Calculated properties

interstitial F at the coincidence interface of Pnma NiSi(010) with Ta-terminated WC-type TaN(0001) (area per solute 1.42 nm², supercell with 5:19 surface cells, rotation angle 7.4°, in-plane strains in TaN of 3.5% and -3%) was studied in r2SCAN meta-GGA (remark: this method missed its lab check; an idealized interface, with no sites tried inside the TaN; the host has moments that may be an artifact; the conductor would break within itself first), where its Rice-Wang change in cleavage work per impurity atom (negative when embrittling), impurity left on the TaN side of the cleaved interface equals -3.21 eV and its change in interfacial work of separation ΔW_sep per area, solute on the TaN side after fracture equals -0.36 J m-2.
Within HISS, an Os dopant on an In site (Os_In) in bixbyite diindium trioxide (on In bonded to 6 O at 2.18 Å on average, magnetization 3 μB per cell at charge +2 and 2 μB per cell at charge +1) (remark: this method missed its lab check) is found to have a (+1/+2) charge transition level above the VBM of 2.49 eV and a (+1/+2) charge transition level below the CBM of 1.06 eV.